Calculated properties

r²SCAN run on Gd₃ScO₆ (space group Ia3̄) finished: maximum local moment m_max = 6.85 μ_B, magnetisation μ_0M = 0.00 T, FM stabilisation energy against the most favourable competing order = -5 meV per magnetic atom
r2SCAN+U run on SnV3O9 (space group Cc) (remark: the magnetic order is undecided) finished: maximum local moment m_max = 0.71 μ_B, magnetisation μ_0M = 0.07 T, FM stabilisation energy against the most favourable competing order = -1 meV per magnetic atom
r2SCAN+rVV10 run on Ti5NbC3 (space group C2/m) (remark: the magnetic order is undecided) finished: maximum local moment m_max = 0.07 μ_B, magnetisation μ_0M = 0.04 T, magnitude of the spin polarisation P at the Fermi energy = 23 %, FM stabilisation energy against the most favourable competing order = 3 meV per magnetic atom
GGA-PBEsol run on LaCoSb₂ (space group P4/nmm) (remark: the magnetic order is undecided) finished: maximum local moment m_max = 0.81 μ_B, magnetisation μ_0M = 0.00 T, magnitude of the spin polarisation P at the Fermi energy = 0.00 %, FM stabilisation energy against the most favourable competing order = -1 meV per magnetic atom
r²SCAN run on Mn2Pd4InSb (space group R-3m) finished: maximum local moment m_max = 4.22 μ_B, magnetisation μ_0M = 0.79 T, magnitude of the spin polarisation P at the Fermi energy = 18 %, FM stabilisation energy against the most favourable competing order = 25 meV per magnetic atom
r2SCAN+rVV10 run on Rh₂Pt₇ (space group P3̄1m) finished: maximum local moment m_max = 1.01 μ_B, magnetisation μ_0M = 0.41 T, magnitude of the spin polarisation P at the Fermi energy = 2 %, FM stabilisation energy against the most favourable competing order = 11 meV per magnetic atom
r²SCAN run on Sr₃VO₆ (space group Cmc2₁) finished: maximum local moment m_max = 0.46 μ_B, magnetisation μ_0M = 0.00 T, FM stabilisation energy against the most favourable competing order = -7 meV per magnetic atom
r2SCAN+U run on EuGdCuO₄ (space group I4mm) finished: maximum local moment m_max = 6.84 μ_B, magnetisation μ_0M = 0.00 T, FM stabilisation energy against the most favourable competing order = -58 meV per magnetic atom